MnPd3Al4 (P4/mmm) by DFT-PBEsol -> formation energy -0.7 eV/atom
(110)-oriented SnCu2Sc2 surface (Cmmm), 15.8 Å film by DFT-PBEsol -> work function 3.4 eV
Co2AuNi5 (I4/mmm) by BEEF-vdW -> calculated band gap 0.0 eV
SnGa2La2 (P4/mbm) by HSE03 -> density of states within about 0.4 eV of the Fermi level 0.465 states/eV per atom
(11-20)-oriented TiCuGe surface (P63mc), 8.1 Å film by OFR2 -> work function 4.4 eV
Ru7Co (P-6m2) by MACE-MPA-0 (machine-learned potential) -> lowest optical phonon at the zone centre (negative if imaginary) 66.58 cm⁻¹
(100)-oriented VCdO3 surface (Pnma), 14.3 Å film by DFT-HSE06 -> magnetic moment 0.2 μB/atom
(100)-oriented CuPtW surface (P4/nmm), 6.9 Å film by DFT-r2SCAN -> surface energy 2.6 J/m2
(010)-oriented Mg2RaS3 surface (Immm), 10.4 Å film by DFT-r2SCAN -> calculated band gap 2.8 eV
WFeO4Cl (P4/nmm), two-dimensional (2D) nanosheet, 1 layer by TASK (remark: not the ground state) -> electron affinity 6.2 eV
AgCsS3 (C2/c) by PET-OMat-S+D3(BJ) (machine-learned potential) -> formation energy -0.5 eV/atom
(001)-oriented Zn8Pt2Mn surface (Immm), 10.5 Å film by DFT-r2SCAN (remark: not the ground state) -> surface energy 1.5 J/m2